First-principles data

Calculations on a gain peak (mostly the C-H stretch of CH3 bonded to N) in the infrared difference spectrum (after less before, reacting groups only, field normal to the surface, 20 cm-1 line width) of the step SiMe3(NMe2) → SiMe3* + NMe2* on bare Cu(111) surface (0.9 nm² cell) with r²SCAN+rVV10 (remark: not checked against measurements; the product may have lower forms) yield an IR band strength gained per cell, quoted for a single line with the same peak height of 59 km/mol.